K (Im-3m), (001) surface, 5.2 Å film by DFT-PBEsol -> work function φ 2.24 eV; vs measured: K (Im-3m): work function = 2.2 eV (value at 0 K)
BiRb3, slab cut parallel to the (0001) plane, ~12 Å thick by DFT (LDA) (remark: doubtful: the gap is so narrow that the bands may be crossed or inverted) -> calculated direct gap E_g,dir 0.183 eV
Mo, (1 1 0) face, t_film = 17.9 Å by DFT-r2SCAN -> DOS within ~0.2 eV of E_F 0.702 states/eV per atom
CoNiSi4 (R-3m), (11-20) surface, 5.7 Å film by DFT-PBEsol -> surface energy per unit area 1.86 J/m2
GeSb2Te4 (R3m), nanosheet, 2 monolayers by DFT (LDA) (remark: doubtful) -> work function φ 4.43 eV
Mo2WNbS8 (P1), neutral S-site vacancy (site 6 of 8), supercell size: 24 atoms, reference: pure elements by DFT (LDA) (remark: doubtful: it includes the strain energy of another functional's geometry) -> energy of formation 3.43 eV
RhCo2 (P-3m1), (10-10) surface, 4.5 Å film by DFT-PBEsol -> surface energy per unit area 2.47 J/m2
Nb4C3 (R-3m) by DFT-PBEsol -> average volume per atom 12.2 Å³ per atom
Sn4ZrHf3Se16, nanosheet by DFT-PBE (remark: doubtful: it includes the strain energy of another functional's geometry) -> heat of formation -0.79 eV atom⁻¹
Si6Sn5Ge (P31m) by r2SCANh (remark: doubtful: it includes the strain energy of another functional's geometry) -> mixing enthalpy with respect to P63mc SiSn and P63mc SiGe 11.93 meV per atom
In4PAs3 (P-4m2) by DFT-PBEsol -> calculated occupied-unoccupied gap 0.000 eV
W2MoS3Se3, nanosheet by GFN1-xTB (tight binding) (remark: doubtful: the cell and its end members may not have kept one structure) -> ΔE_mix vs. isostructural 2D WSSe and 2D MoSSe -0.902 meV per atom